| Crystal | Symmetry | System | Functional | Density of states within about 0.4 eV of the Fermi level [states/eV per atom] |
|---|---|---|---|---|
| AgAuSn | F-43m, #216 | neutral Au-on-Sn antisite, periodic cell with 24 atoms | AM05 | 0.373 |